## CaPdPt [No. 74]
r2SCAN results
real relative permittivity (n² − k²) at 633 nm: -9.4
imaginary dielectric function ε2(633 nm): 15

## Sc5RuZn4 [No. 123]
r2SCAN results
real relative permittivity (n² − k²) at 633 nm: 1.1
imaginary dielectric function ε2(633 nm): 16

## Ag3ZrTe4 [No. 215]
r²SCAN+rVV10 results
real relative permittivity (n² − k²) at 633 nm: 6.9
imaginary dielectric function ε2(633 nm): 0.18

## Sr2Pt3AuAl4 [P-4m2]
r2SCAN results
real relative permittivity (n² − k²) at 633 nm: -14
imaginary dielectric function ε2(633 nm): 13

## Tm3Sb [No. 86]
r²SCAN+rVV10 results
real relative permittivity (n² − k²) at 633 nm: -0.72
imaginary dielectric function ε2(633 nm): 14

## ScNiRuZn [No. 216]
r2SCAN results
real relative permittivity (n² − k²) at 633 nm: -2.1
imaginary dielectric function ε2(633 nm): 20

## Ni2PtAu [Pmmm]
r2SCAN results
real relative permittivity (n² − k²) at 633 nm: -13
imaginary dielectric function ε2(633 nm): 20

## ordered Sr0.25Ca0.75Zn [No. 123]
r2SCAN results
real relative permittivity (n² − k²) at 633 nm: -2.4
imaginary dielectric function ε2(633 nm): 11

## URh6Pb [No. 123]
r2SCAN results
real relative permittivity (n² − k²) at 633 nm: -0.37
imaginary dielectric function ε2(633 nm): 31

## Sr3Pt7Sn2 [No. 166]
r2SCAN results
real relative permittivity (n² − k²) at 633 nm: -7.3
imaginary dielectric function ε2(633 nm): 16

## BaLa4S5 [No. 12]
r²SCAN+rVV10 results
real relative permittivity (n² − k²) at 633 nm: -1.1
imaginary dielectric function ε2(633 nm): 1.7

## La2Ag4Ga3Sn [No. 115]
r2SCAN results
real relative permittivity (n² − k²) at 633 nm: -6.6
imaginary dielectric function ε2(633 nm): 15

## Hf5CN4 [No. 166]
r2SCAN results
real relative permittivity (n² − k²) at 633 nm: -12
imaginary dielectric function ε2(633 nm): 1.8

## Y2Pd2Pt4P [No. 139]
r2SCAN results
real relative permittivity (n² − k²) at 633 nm: -0.21
imaginary dielectric function ε2(633 nm): 15

## CaGaF6 [No. 225]
r2SCAN results
real relative permittivity (n² − k²) at 633 nm: 1.3
imaginary dielectric function ε2(633 nm): 0.02

## LiRhIn2 [No. 225]
r2SCAN results
real relative permittivity (n² − k²) at 633 nm: -0.48
imaginary dielectric function ε2(633 nm): 8.9